{"compound": "β-AlLi", "space_group": "Fd3̄m, cubic", "system": "+2% uniaxial strain along [110], other dimensions held", "method": "DFT (PBEsol)", "DOS within ~0.2 eV of EF [states/eV per atom]": 0.180, "mean Fermi velocity ⟨vF⟩ [10⁵ m/s]": 5.634, "unscreened plasma energy averaged over polarisation directions [eV]": 3.150, "ρ × λ (directional average) [10⁻¹⁶ Ω m²]": 30.84, "E_strained − E_unstrained [meV atom⁻¹]": 1.912, "uniaxial stress (tension positive) [GPa]": 1.955}
{"compound": "cubic MoTa", "space_group": "Pm3̄m, cubic", "method": "revPBE", "DOS within ~0.2 eV of EF [states/eV per atom]": 0.652, "mean Fermi velocity ⟨vF⟩ [10⁵ m/s]": 7.289, "unscreened plasma energy averaged over polarisation directions [eV]": 7.769, "ρ × λ (directional average) [10⁻¹⁶ Ω m²]": 7.014}